Simulation summary

Crystal & Symmetry & Method & Result \\
\hline
LiGdPdSn & #216 & r²SCAN & bulk over shear modulus 1.81; longitudinal sound speed 4.24 km/s; transverse sound speed 2.39 km/s; mean sound speed 2.66 km/s; Debye temperature 295 K; minimum lattice thermal conductivity 0.70 W/(m K) \\
EuAg2Te2 & P-3m1 & r2SCAN+rVV10 shifted to the HSE06 gap & refractive index at 589 nm (across c) 3.48; refractive index at 589 nm (along c) 3.17 \\
ZrPtAl & #190 & r²SCAN & unscreened plasma energy of free electrons 2.05 eV; least unscreened plasma energy over polarisations 1.20 eV; lowest plasmon 16.93 eV; sunlight absorbed by an opaque piece 44 %; daylight through a 10 nm film 17 %; width of hyperbolic range 0.11 eV \\
ZnNiO(AsO₄) & #62 & r2SCAN+U & electron effective mass 0.80 electron masses \\
NaLi2TlI4 & I-42m & r2SCAN+rVV10 & hole mass (in the ab plane) 1.5 m_e; hole mass (along c) 5.3 m_e \\
Cs₂SrCeSe₄ & #10 & r2SCAN+rVV10 & mean Bader charge (Cs) 0.77 e; mean Bader charge (Sr) 1.50 e; mean Bader charge (Ce) 1.88 e; mean Bader charge (Se) -1.23 e \\
RbC₄N₅ & #14 & r²SCAN & energy above hull 294 meV/atom; cohesive energy 5.37 eV/atom; density 1.96 g/cm³ \\
Na₂CrPuS₄ & #10 & r²SCAN & volume 20.8 Å³ per atom \\
Sr(H₂PO₄)₂ & #1 & r2SCAN+rVV10 shifted to the HSE06 gap & refractive index at 589 nm (at 39° from b) 1.55; refractive index at 589 nm (at 14° from a) 1.59; refractive index at 589 nm (at 51° from b) 1.60 \\
CuCoPdS₄ & #74 & r²SCAN & volume 16.3 Å³ per atom \\
LaSe₂S & #63 & r2SCAN+rVV10 & elastic constant (C11) 144 GPa; elastic constant (C12) 15.0 GPa; elastic constant (C13) 67.7 GPa; elastic constant (C22) 65.0 GPa; elastic constant (C23) 14.9 GPa; elastic constant (C33) 144 GPa \\
HfZrRh₂Cu₂In₂ & #115 & r²SCAN & electrons per atom (filled shells, Hf 5d) 3.0; band centre from the Fermi level (filled shells, Hf 5d) -2.69 eV; electrons per atom (filled shells, Zr 4d) 3.0; band centre from the Fermi level (filled shells, Zr 4d) -2.49 eV; electrons per atom (filled shells, Rh 4d) 8.4; band centre from the Fermi level (filled shells, Rh 4d) -2.60 eV \\